Calculated properties

Ti3Nb3Ta2C6 in Pm / r2SCAN+SOC (remark: doubtful: it includes the strain energy of another functional's geometry) / formation energy referenced to the Cmcm phases of Ti3TaC3 and Nb3TaC3: -15.72 meV per atom